compound	space group	theory	result
NaAm(CO₃)₂	#26	r²SCAN	effective hole mass parallel to a 18 m_0
Na₂Se·5H₂O	#63	r²SCAN+rVV10	number of 2p electrons per oxygen atom in filled states 5.0; O 2p-band center vs. VBM (occupied states) -4.76 eV; number of 1s electrons per hydrogen atom in filled states 0.4; H 1s-band center vs. VBM (occupied states) -7.57 eV; number of 4p electrons per selenium atom in filled states 5.1; Se 4p-band center vs. VBM (occupied states) -0.26 eV
Ba₂InTiS₅	#36	r²SCAN+rVV10	EFG tensor eigenvalue V_zz for In 10.5 ×10²¹ V/m²; In-site field-gradient asymmetry parameter 0.73; magnitude of C_Q(In) 196 MHz; max. NQR freq. (In) 31.2 MHz; EFG tensor eigenvalue V_zz for Ti 6.15 ×10²¹ V/m²; Ti-site field-gradient asymmetry parameter 0.11
TlYTe2	R-3m	r²SCAN+rVV10	VB1–VB2 splitting 0.93 eV
La₂Ir₄GaP₃	#115	r²SCAN	number of 5d electrons per lanthanum atom in filled states 2.3; occupied La 5d band centre relative to E_F -3.31 eV; number of 4f electrons per lanthanum atom in filled states 0.2; occupied La 4f band centre relative to E_F -2.27 eV; number of 5d electrons per iridium atom in filled states 7.9; occupied Ir 5d band centre relative to E_F -3.48 eV
NaYb₂OsO₆	#31	HSE	calculated E_g 2.4 eV
LaMgAg₂	#225	r²SCAN	reflectivity (450 nm) 48 %; reflectivity (550 nm) 58 %; reflectivity (633 nm) 62 %; reflectivity (650 nm) 62 %
ScMg₂Zn₉	#166	r²SCAN	mean Bader effective charge Q_B of Sc 1.51 e; mean Bader effective charge Q_B of Mg 1.57 e; mean Bader effective charge Q_B of Zn -0.52 e
Hf₄N₃	#160	r²SCAN	total DOS at the Fermi energy calculated with SOC 0.38 per eV per atom; E_coh with spin-orbit coupling 7.14 eV atom⁻¹
SrInSi	#12	r²SCAN	Si–Si nearest-neighbor distance 2.39 Å; In–Si nearest-neighbor distance 2.64 Å; Sr–Si nearest-neighbor distance 3.35 Å
ordered LaSe₀.₅S₀.₅	#59	r²SCAN+rVV10	imaginary dielectric function ε_2 (interband only) at 3 eV 2.0; imaginary dielectric function ε_2 (interband only) at 5 eV 5.6
LiAgSnCl4	Imma	r²SCAN+rVV10	mean Bader effective charge Q_B of Li 0.91 e; mean Bader effective charge Q_B of Ag 0.62 e; mean Bader effective charge Q_B of Sn 1.34 e; mean Bader effective charge Q_B of Cl -0.72 e
BaRuRhGe2	I-4m2	r²SCAN	imaginary dielectric function ε_2 (interband only) at 0.5 eV 9.8; imaginary dielectric function ε_2 (interband only) at 0.75 eV 9.9; imaginary dielectric function ε_2 (interband only) at 1 eV 13; imaginary dielectric function ε_2 (interband only) at 1.25 eV 19; imaginary dielectric function ε_2 (interband only) at 1.5 eV 21; imaginary dielectric function ε_2 (interband only) at 2 eV 14
BiTeSe₄	#10	r²SCAN+rVV10	CIELAB lightness L* 76; color coordinate a* -3; b* coordinate in CIELAB colour space 0.00; CIE 1976 a,b chroma 3
BaAlNpO6	P312	r²SCAN	calculated minimum direct band gap with spin-orbit coupling 1.01 eV
Cu₂ZnSiTeS₃	#8	HSE	calculated E_g 1.9 eV
Y₂Cu₂Sn₃	#63	r²SCAN	imaginary dielectric function ε_2 (interband only) at 0.5 eV 50; imaginary dielectric function ε_2 (interband only) at 0.75 eV 28; imaginary dielectric function ε_2 (interband only) at 1 eV 26; imaginary dielectric function ε_2 (interband only) at 1.25 eV 25; imaginary dielectric function ε_2 (interband only) at 1.5 eV 23; imaginary dielectric function ε_2 (interband only) at 2 eV 24
Zr₆AlSb₂	#189	r²SCAN	imaginary dielectric function ε_2 (interband only) at 3 eV 14; imaginary dielectric function ε_2 (interband only) at 5 eV 6.9
Li₄RhOsO₆	#5	r²SCAN	E_f -1.7 eV atom⁻¹
C₁₀H₉N	#14	HSE	calculated E_g (direct) 3.72 eV; calculated E_g^SOC 3.69 eV
MnPd₃Al	#63	r²SCAN	plasma frequency 3.97 eV; root mean square (RMS) electron velocity on the Fermi surface 4.72 ×10⁵ m/s; ρλ 15.8 ×10⁻¹⁶ Ω m²; lowest free-carrier plasma energy 3.29 eV; largest intraband plasma frequency 4.70 eV; resistivity × MFP along the best axis 11.6 ×10⁻¹⁶ Ω m²
Co₂PaUO₈	#119	r²SCAN+U	net spin moment with SOC 1.00 μB per formula unit
Ga5Al2	C2/c	r²SCAN	V/N 18 Å3/atom
C₄H₆N₄O₄	#2	r²SCAN+rVV10	number of 2p electrons per carbon atom in filled states 1.8; C 2p-band center vs. VBM (occupied states) -6.73 eV; number of 1s electrons per hydrogen atom in filled states 0.4; H 1s-band center vs. VBM (occupied states) -8.35 eV; number of 2p electrons per oxygen atom in filled states 4.5; O 2p-band center vs. VBM (occupied states) -4.37 eV